DFT results

crystal & symmetry & system & method & remark & result \\
\hline
Sc$_3$InY$_2$N$_6$ & Pmmm, #47 & - & PBEsol & - & isotropic aggregate V$_S$ 4.659 km s⁻¹; θ$_D$ from the mean sound velocity 661.7 K \\
Ga$_2$TeS$_4$ & C2/m, #12 & - & rev-vdW-DF2 & - & computed band gap E$_g$ 1.11 eV \\
Ag$_3$SbO$_4$ & P$\bar{4}$3n, #218 & ε_[110] = -1%, uniaxial & HSE12 & doubtful & computed band gap E$_g$ 1.19 eV \\
Pb4STe3 & C2/m & +1.5% uniaxial strain along [010] & PBEsol & - & lowest ω$_{opt}$(Γ) (< 0 if imaginary) 24.43 cm-1 \\
IrRh$_2$Si$_2$ & C2/m, #12 & - & RPA@r2SCAN & - & formation energy referenced to the P$\bar{3}$m1 phases of Ir$_3$Si$_2$ and Rh$_3$Si$_2$ 8.664 meV atom⁻¹ \\
MgRuAs & P4/nmm, #129 & - & PBEsol & - & electrical resistivity at 300 K 73.6 μΩ-cm \\
LiTcF$_6$ & Fm$\bar{3}$m, #225 & - & MS1 & - & mean atomic volume 14.4 Å³ per atom \\
HfTiCN & R3m, #160 & at 7.5 GPa & r2SCAN+rVV10 & - & mean atomic volume 10.6 Å³ per atom \\
HfZrTaNbGe2 & C2/c & - & HSE06 & - & mean atomic volume 18.4 Å³ per atom \\
YLuCo$_2$C$_2$ & Fmmm, #69 & - & rev-vdW-DF2 & - & DOS within ~0.4 eV of E$_F$ 0.688 states/eV per atom; DOS spin polarization near E$_F$ -21.76 %; maximum local spin moment 0.372 μ_B \\
Fr$_2$Li$_3$I$_4$Br & C2/m, #12 & - & PET-MAD-S 1.6+D3(BJ) (machine-learned potential) & - & mean atomic volume 37.0 Å³ per atom \\
TiTe$_3$ & P2$_1$/m, #11 & - & r2SCAN+D3(BJ) & - & DOS within ~0.2 eV of E$_F$ 0.327 states/eV per atom \\